First-principles data

formula  symmetry  case  expt.  method  remark  result
tetragonal lead tin titanium oxide Pb2SnTiO6  No. 99  -  -  SevenNet-l3i5 (machine-learned potential)  -  lowest optical phonon at the zone centre (negative if imaginary) 18.26 cm⁻¹
NaLuZr2O6  Fm-3m  -  -  MACE-MPA-0 (machine-learned potential)  -  bulk modulus 167 GPa
orthorhombic silver thallium sulfide AgTlS  No. 62  -  -  r²SCAN  -  bulk modulus 34 GPa
rhombohedral aluminum indium gallium oxide Al2InGaO6  No. 146  biaxially strained by +2% in the (0001) plane, cell otherwise fixed  -  LDA  -  theoretical smallest direct gap 2.476 eV
rhombohedral CuGaS2 (copper gallium disulfide)  No. 160  -  -  PBEsol+D3  -  energy of formation -0.56 eV/atom
trigonal MnRhAsBi  No. 156  -  -  PBE  -  density 9.186 g/cm³; mean distance to the nearest neighbour 2.610 Å; lattice constant a 4.044 Å; lattice constant c 5.639 Å; mean distance from the Mn site to its 7 nearest neighbours 2.745 Å
α-alane (AlH3)  -  ε_biax = -2.4% in the (0001) plane  -  PBEsol  -  mean electron mass 0.32 m_e
tetragonal barium magnesium bismuth chloride BaMgBiCl  No. 129  under 1 GPa pressure  -  RPBE  -  density of states within about 0.2 eV of the Fermi level 0.234 states/eV per atom
BN  F-43m  -  Poisson's ratio = 0.15 (cubic), Knoop hardness = 47 GPa (cubic, HK0.1), longitudinal speed of sound = 16000 m/s (zinc blende, orientational average, inelastic X-ray scattering), transverse speed of sound = 11200 m/s, or 11.2 km/s (zinc blende, orientational average, inelastic X-ray scattering), Debye temperature = 1730 K (cubic, zinc blende)  PBE  -  Poisson's ratio (Hill average) 0.117; Vickers hardness (empirical estimate) 57.62 GPa; longitudinal speed of sound in a polycrystal 15.94 km/s; transverse speed of sound in a polycrystal 10.50 km/s; elastic Debye temperature 1888 K
tetragonal cobalt palladium silicide CoPd2Si6  No. 139  at the lattice parameters of CoNi2Si6  -  r²SCAN  -  density of states within about 0.2 eV of the Fermi level 0.102 states/eV per atom
gamma′-tetrairon nitride  -  opposite spins on successive (111) layers  -  PW91  doubtful: it includes the strain energy of another functional's geometry  energy relative to the ferromagnetic start 139.6 meV per Fe atom
S  P3121  +2.25% biaxial strain in the (0001) plane, other dimensions held  -  revPBE+D3  -  energy relative to the unstrained cell 1.802 meV/atom; mean in-plane stress, positive in tension 0.462 GPa